Simulation summary

Compound, System, Method, Remark, Reaction energy (from the separated reactants to the adsorbed products) [eV]
amorphous HfO2 with 6.7 OH per nm², "reaction Hf(NMe2)4 → HfC8H24N4(H)* (in which the surface's O-H bond parts, with what it took from the surface in brackets; Hf(NMe2)4 = tetrakis(dimethylamido)hafnium) at a full inhibitor layer of 1-octanethiol (bound by OctSH + OH* → C8H17S* + H2O; 4.2 per nm²), less one molecule per cell,, 1.19 nm² cell", ωB97M-V//r2SCAN+rVV10, not checked against measurements; one patch of a glass that a learned potential made, -1.94